Computed values

When LiBePO4 in I-4 is calculated with r²SCAN shifted to the HSE06 gap, the refractive index at long wavelengths is 1.57, the electronic permittivity is 2.48, the refractive index at 589 nm is 1.58, the birefringence at long wavelengths is 0.005, the birefringence at 589 nm is 0.005 and the Abbe number is 95.

When PrICl2 in P21/m is calculated with r²SCAN+rVV10 shifted to the HSE06 gap, the refractive index at long wavelengths is 2.11, the electronic permittivity is 4.45, the refractive index at 589 nm is 2.18, the birefringence at long wavelengths is 0.078, the birefringence at 589 nm is 0.096 and the Abbe number is 22.

When CrKFr2F6 in Fm-3m, #225 is calculated with r²SCAN+U shifted to the HSE06 gap, the refractive index at long wavelengths is 1.55, the electronic permittivity is 2.41, the refractive index at 589 nm is 1.56, the Abbe number is 83, the onset of direct absorption at 1 per μm is 8.28 eV and the computed onset above band gap is 2.41 eV.

When HgAc2O2S2 in P-3m1, #164 is calculated with r²SCAN+rVV10 shifted to the HSE06 gap, the refractive index at long wavelengths is 2.12, the electronic permittivity is 4.48, the refractive index at 589 nm is 2.19, the birefringence at long wavelengths is 0.375, the birefringence at 589 nm is 0.436 and the Abbe number is 20.

We ran r²SCAN+rVV10 shifted to the HSE06 gap on V2Cs4Se7 in C2/m, #12 and found that its refractive index at long wavelengths is 2.50, its electronic permittivity is 6.23, its refractive index at 589 nm is 2.31, its birefringence at long wavelengths is 0.224, its birefringence at 589 nm is 1.458 and its onset of direct absorption at 1 per μm is 1.50 eV.

We ran r²SCAN+rVV10 shifted to the HSE06 gap on Cs2AgErCl6 in Fm-3m (remark: 4f levels left out) and found that its refractive index at long wavelengths is 1.75, its electronic permittivity is 3.05, its refractive index at 589 nm is 1.77, its Abbe number is 43, its onset of direct absorption at 1 per μm is 5.87 eV and its computed onset above band gap is 0.55 eV.

When C18H11BF2N2O2 in P21 is calculated with r²SCAN+rVV10 shifted to the HSE06 gap, the refractive index at long wavelengths is 2.03, the electronic permittivity is 4.11, the refractive index at 589 nm is 2.47, the birefringence at long wavelengths is 0.668, the birefringence at 589 nm is 1.190 and the onset of direct absorption at 1 per μm is 2.37 eV.

When MgSn(SO4)2 in C2/m is calculated with r²SCAN shifted to the HSE06 gap, the refractive index at long wavelengths is 1.75, the electronic permittivity is 3.06, the refractive index at 589 nm is 1.78, the birefringence at long wavelengths is 0.028, the birefringence at 589 nm is 0.027 and the Abbe number is 39.